* CCCO* dissociation into C2* and CO* on Rh(100): harmonic transition-state theory on rev-vdW-DF2 (remark: this method missed its lab check on barriers) base-10 logarithm of the forward reaction rate constant in s⁻¹ at 200 °C 7.0, base-10 logarithm of the forward reaction rate constant in s⁻¹ at 300 °C 8.1, base-10 logarithm of the forward reaction rate constant in s⁻¹ at 400 °C 8.9, 300 °C reverse rate constant per site at unit coverages, log10(k/s⁻¹) 3.5
* reaction Ru(tmm)(CO)3* → Ru(tmm)(CO)2* + CO* on Al-terminated RuAl(100) precovered with 5.0 C2H5 per nm², 1.61 nm² cell, tmm: trimethylenemethane: harmonic transition-state theory on optB88-vdW//rev-vdW-DF2 (remark: the same calculation in rev-vdW-DF2 missed its lab check on clean surfaces' barriers; DFT didn't follow the whole path; may be too fast, as any rise to the separated fragments isn't counted) base-10 logarithm of the forward reaction rate constant in s⁻¹ at 200 °C -11.7, base-10 logarithm of the forward reaction rate constant in s⁻¹ at 300 °C -7.9, base-10 logarithm of the forward reaction rate constant in s⁻¹ at 400 °C -5.3, log₁₀ of the reaction probability per gas-surface collision at 300 °C, without blocking by the layer -20.7
* the reaction hfac* → CHC(CF3)O* + CF3CO* on Ir(100), hfac: hexafluoroacetylacetonate: harmonic transition-state theory on RPBE//rev-vdW-DF2 base-10 logarithm of the forward reaction rate constant in s⁻¹ at 200 °C 8.1, base-10 logarithm of the forward reaction rate constant in s⁻¹ at 300 °C 9.0, base-10 logarithm of the forward reaction rate constant in s⁻¹ at 400 °C 9.6, 300 °C reverse rate constant per site at unit coverages, log10(k/s⁻¹) 2.9
* the reaction Al(CH3)3* + MoF5* → Al(CH3)3F* + MoF4* on Mo(110): harmonic transition-state theory on r²SCAN+rVV10//rev-vdW-DF2 (remark: the same calculation in rev-vdW-DF2 missed its lab check on barriers; only an estimate, as no saddle converged; further bonds break past the saddle) common logarithm of the rate constant of the forward reaction in s⁻¹ per site, at 200 °C and unit coverages 4.3, common logarithm of the rate constant of the forward reaction in s⁻¹ per site, at 300 °C and unit coverages 6.1, common logarithm of the rate constant of the forward reaction in s⁻¹ per site, at 400 °C and unit coverages 7.3, 300 °C reverse rate constant per site at unit coverages, log10(k/s⁻¹) 2.4
* H₂O* → OH* + H* on Ru(0001) precovered with 2.0 CH₂CHCHCH₂/nm², supercell area of 1.02 nm²: harmonic transition-state theory on r²SCAN+rVV10//rev-vdW-DF2 (remark: the same calculation in rev-vdW-DF2 missed its lab check on clean surfaces' barriers) base-10 logarithm of the forward reaction rate constant in s⁻¹ at 200 °C 7.5, base-10 logarithm of the forward reaction rate constant in s⁻¹ at 300 °C 8.4, base-10 logarithm of the forward reaction rate constant in s⁻¹ at 400 °C 9.0, 300 °C reverse rate constant per site at unit coverages, log10(k/s⁻¹) 2.1
* reaction Mo((CH3)3CN)2(N(CH3)2)2* → Mo((CH3)3CN)2(N(CH3)2)* + N(CH3)2* on Si-terminated tetragonal MoSi2(112) precovered with 4.8 Cl per nm², supercell area of 1.65 nm²: harmonic transition-state theory on optB88-vdW//rev-vdW-DF2 (remark: the same calculation in rev-vdW-DF2 missed its lab check on clean surfaces' barriers; the surface itself rearranges; the layer rearranges into a higher form than its reference, and a lower one may exist; may be too fast, as any rise to the separated fragments isn't counted) base-10 logarithm of the forward reaction rate constant in s⁻¹ at 200 °C 0.7, base-10 logarithm of the forward reaction rate constant in s⁻¹ at 300 °C 2.7, base-10 logarithm of the forward reaction rate constant in s⁻¹ at 400 °C 4.2
* *AlClF₂ → *AlF₂ + *Cl on Ni₂Al₃(101̄1) (Al-terminated): harmonic transition-state theory on optB88-vdW//rev-vdW-DF2 (remark: the same calculation in rev-vdW-DF2 missed its lab check on barriers) base-10 logarithm of the forward reaction rate constant in s⁻¹ at 200 °C 8.5, base-10 logarithm of the forward reaction rate constant in s⁻¹ at 300 °C 9.3, base-10 logarithm of the forward reaction rate constant in s⁻¹ at 400 °C 9.9, 300 °C reverse rate constant per site at unit coverages, log10(k/s⁻¹) 10.6, log10 of the reaction probability per incident gas molecule at 300 °C 0.0